First-principles data

At the RPBE level, a complex of a Nb monovacancy and an interstitial B atom in niobium disilicide in P6₂22 (in a hole beside the vacant site) (remark: not checked against measurements) shows a formation energy relative to that of off-center B on Nb's site of -0.97 eV, a formation energy relative to that of B's most stable site (extreme Nb-rich limit, where a native defect costs no energy) of 4.40 eV, a formation energy relative to that of B's most stable site (extreme Si-rich limit, where a native defect costs no energy) of 0.00 eV and a formation energy relative to that of B's most stable site (chemical potentials midway between their two extremes) of 1.73 eV.